Computed values

Compound, System, Theory, Remark, Result
H–I bond scission in adsorbed HI to give adatoms on chlorine-precovered Ru(0001) (6.9 Cl atoms/nm²), 1.02 nm² cell, r2SCAN+rVV10//rev-vdW-DF2, the same calculation in rev-vdW-DF2 missed its lab check on clean surfaces' barriers; any barrier to entering the layer is left out, apparent activation energy relative to the gas-phase reactant -0.21 eV
hydroxylated α-Al2O3 (0001) with terminal and bridging OH densities of 5.1 and 5.1 nm⁻² respectively, "reaction O-H* + ZnEt2 → O-ZnEt* + C2H6 (first ligand exchange), 1.37 nm² cell", HSE06-D3(BJ)//r2SCAN+rVV10, -, "theoretical pre-reaction bandgap of the thin slab with surface states included 6.73 eV; vacuum-aligned highest occupied eigenvalue of the initial slab -8.36 eV; slab LUMO energy relative to vacuum before the reaction step -1.63 eV; theoretical thin-slab band gap including surface states at the transition state 5.59 eV; theoretical final-state band gap Eg of the thin slab (with surface states, without any gas-phase product) 5.16 eV; top of the slab's occupied states referenced to vacuum after the step once any gaseous product has left -6.81 eV"
"4H-SiC(0001), with one H on each top Si atom", "etch step (*C)SiH3 + *Si-H → *C-*Si + SiH4(g), where the two that stay were already bonded before the step (SiH4 leaving, with a neighbour's H; once the site has reacted with 2 H2), 0.98 nm² cell", r2SCAN+rVV10, on the hexagonally stacked one of this polytype's two terraces, Si-H distance at the transition state (a bond that the reaction forms) 1.67 Å; scissile Si–H bond length in the transition structure 1.65 angstrom; scissile Si–C bond length in the transition structure 2.78 angstrom; transition-state imaginary frequency ν‡ (lower limit) 229 cm^-1
beta-Si3N4, "Os(Si) defect, charge +1, spin 1/2, about Cs symmetry, nucleus: N with 2 Si at 1.73 to 1.75 Å and 1 Os at 1.88 Å, 1.88 Å from the atom with the most spin, mean of 2 alike", hybrid DFT (HSE06), -, nitrogen-14 hyperfine interaction tensor eigenvalue closest to zero -4.20 MHz; nitrogen-14 hyperfine interaction tensor eigenvalue with the middle absolute value -4.51 MHz; principal ¹⁴N hyperfine coupling constant of largest magnitude 21.9 MHz; core contribution to A_iso(¹⁴N) -8.09 MHz